Task: estimate the DFT-r2SCAN result for Ag8As in I4/mmm.
Answer: lattice parameter a 8.708 Å and length of lattice vector c 4.147 Å

Q: What does DFT-r2SCAN give for an In dopant on a Sn site in Ni3Sn intermetallic in #194 (1 in 6)?
A: The lattice parameter a is 5.252 Å, the length of lattice vector c is 4.200 Å, the average bond length at the dopant site (12 nearest neighbors) is 2.639 Å and the per-atom volume change ΔV/V0 is 0.060 %.

Task: estimate the DFT-HSE06 result for Na8Ca4Ge4ICl23 in #1.
Answer: lattice parameter a 10.16 Å, b-axis lattice constant 10.21 Å and length of lattice vector c 10.33 Å

Task: estimate the r2SCAN+D3(BJ) result for HfPt2Se3Te3 in #8.
Answer: lattice parameter a 19.30 Å, b-axis lattice constant 3.860 Å, length of lattice vector c 6.129 Å, ρ 8.645 g cm⁻³, mean nearest-neighbour (NN) spacing 2.613 Å and β angle of the conventional unit cell 91.59 °